formula & symmetry & method & remark & alloy formation enthalpy from the I4/mmm parent compounds CaZn$_2$Al$_2$ and CaZn$_2$Ga$_2$ [meV per atom] \\
\hline
Ca2Zn4Al3Ga & C222 & optB86b-vdW & doubtful: it includes the strain energy of another functional's geometry & -0.252 \\